Calculated properties

We ran r²SCAN-D4//ωB97X-D3(BJ) on the gas-phase dissociation SiMe3(hfac) → SiMe3 + hfac (hfac: hexafluoroacetylacetonato) (remark: not checked against measurements) and found that its bond dissociation energy at 0 K is 4.35 eV.
We ran ωB97X-D3(BJ) on the gas-phase silylation MoO2(acac)2 + SiH2Cl2 → MoO2(SiHCl2)(acac) + Hacac (Hacac: acetylacetone (enol), acac: acetylacetonate) (remark: a species has a lower, rearranged form) and found that its ΔS_rxn at 298 K and 1 bar is 30.0 J/(mol K) and its zero-point vibrational energy contribution to the heat of reaction is 5.4 kJ/mol.
We ran HSE06-D3//r²SCAN+rVV10 on OH adsorbed on GaAs(100)-(2×2), ending in As-S pairs (coverage 0.78 per nm², intact) (remark: not checked against measurements; the program warned about an electronic state; a self-trapped state could be lower; the gap nearly closes, so it's sensitive to the cell and method; a bond of the surface opens) and found that its adsorption energy, negative when adsorption is favourable is -1.81 eV.
We ran DFT-PBEsol on polar orthorhombic (Pca21) HfO2 with Tm on 12.5% of the cation sites and compensating vacancies on 3.12% of the O sites (mechanically free, single SQS configuration Hf28Tm4O62, uniform polarization flip, spacer layers turn polar and polar layers turn into spacers) (remark: the same calculation in r2SCAN+rVV10 missed its lab check; real films switch at far lower fields) and found that its forward intrinsic coercive field (maximum-slope estimate from the switching path) is 8.9 MV/cm and its E_c (intrinsic, max. path slope, backward) is 3.8 MV/cm.
When gaseous CoO(CH2CHCH2)(CO)2 is calculated with PBE0-D3(BJ)//ωB97X-D3(BJ) (remark: the singlet is spin-contaminated, so the true gap may be twice this; a species has a lower, rearranged form), the E(singlet) − E(triplet) is 28.6 kJ/mol.
When an O atom (bonded to 2 In and 2 Zn; 2.83 Å from the defect) at interstitial H (charge -1; as H on metal; nearest metals Zn at 1.6 Å, Zn at 1.7 Å, Zn at 2.7 Å, In at 2.9 Å and Zn at 3.2 Å) in amorphous indium zinc oxide with an atomic In:Zn ratio of 1:3 is calculated with DFT-r2SCAN (remark: such values missed their lab check; a learned potential made the glass; usually not the lowest form at this charge; includes a lasting rearrangement of the glass), the C_Q (e²qQ/h) of ¹⁷O is 4.25 MHz and the electric-field-gradient (EFG) asymmetry η is 0.77.
We ran DFT-r2SCAN on an O atom (neighbours Zn at 2.02 Å (which has 5 O), In at 2.17 Å (5 O), In at 2.18 Å (5 O), Zn at 2.29 Å (4 O); 2.66 Å from the defect) at an O vacancy (charge 0; the missing O was bonded to 2 In and 2 Zn; nearest metals In at 1.7 Å, In at 2.0 Å, Zn at 2.1 Å, Zn at 2.5 Å and In at 3.6 Å) in amorphous indium zinc oxide with an atomic In:Zn ratio of 1:1 (remark: such values missed their lab check; a learned potential made the glass) and found that its C_Q (e²qQ/h) of ¹⁷O is -2.32 MHz and its electric-field-gradient (EFG) asymmetry η is 0.35.
When a Ni-on-Sc substitution in cubic scandium(III) oxide [Ia-3] (8a site, CN = 6 (O), d_avg = 2.12 Å) is calculated with DD-RSH-CAM (remark: less sure for a partly filled d or f shell; the carriers may be the host's own; a charge may not be stable; the host's gap may be too wide; this method missed its lab check), the charge-state transition level (2+/0) referenced to the VBM is 1.18 eV and the charge-state transition level (2+/0) under the CBM is 6.10 eV.
We ran HSE06 on r²SCAN geometries on an O atom (bonded to 3 Ga; 3.16 Å from the defect) at an O vacancy holding two H (charge 0; as two H on metals; the missing O was bonded to 3 Ga; nearest metals Ga at 1.6 Å, Ga at 2.0 Å, Ga at 2.1 Å, Ga at 3.0 Å and Ga at 3.6 Å) in amorphous-phase Ga2O3 (remark: such values missed their lab check; a learned potential made the glass) and found that its C_Q (e²qQ/h) of ¹⁷O is 5.65 MHz.
We ran HISS on C in an interstitial position paired with F in an interstitial position in Si (elemental silicon) (spin magnetic moments of 1 and 0 μB in charge states 0 and -1, respectively) (remark: such values missed their lab check) and found that its spectral width of the emission at T = 0 K (e⁻ capture, initial q = 0) is 0.17 eV and its FWHM at 0 K of the luminescence from hole capture by a centre of charge -1 is 0.17 eV.
When the first intermediate in the aqueous cleavage of the Si-N bond of Si(SiH3)2(NH2)-NHSiH3 (a cluster model of silicon-rich nitride) by H3PO4 (3 further explicit waters, etchant at 1 mol/L, associative path; at this point: adduct) is calculated with B3LYP-D4/C-PCM, the internuclear distance of the scissile Si–N bond to the leaving group is 1.759 Å, the new Si–O bond length is 1.830 Å and the new bond–leaving group bond angle is 88 degrees.
We ran r²SCAN+rVV10 on a surface Hf atom (bonded to 4 O and 2 F, and to F of the adsorbate; 1.1 Å below the adsorbate-free surface's top heavy atom) beside reacted hexafluoroacetylacetone (enol) (split into C5HF6O2 (on Hf) and H (on O)) on F-terminated monoclinic HfO2(001) (7.6 bridging F/nm²) (coverage = 0.95/nm2) (remark: one of several forms of this termination; the surface is metastable, as it has a lower form; other products may be lower) and found that its shortest Hf–O bond length is 1.92 Å, its maximum bond distance r_max(Hf–O) is 2.15 Å, its shortest Hf–F bond length is 2.09 Å, its maximum bond distance r_max(Hf–F) is 2.13 Å and its length of the Hf-F bond to the adsorbed species is 2.48 Å.